Calculated properties

PBEsol ΔSCF on r2SCAN+rVV10 geometries run on clean surface of InGaZnO4 in the amorphous phase, N atom (in C8H24N4Ta; bonded to 2 C and Ta; N-C 1.45 to 1.46 Å, N-Ta 2.00 Å; one of 2 alike) of the adsorbed product of the step Ta(NMe2)5 → Ta(NMe2)4* + NMe2*, at a coverage of 0.86/nm² (remark: not checked against measurements; one small patch, and a learned potential made the glass; the product may have lower forms) finished: core-level N 1s binding-energy shift (relative to N bonded to 2 C and Ta in gaseous Ta(NMe2)5, the mean over its unlike such atoms) = 1.00 eV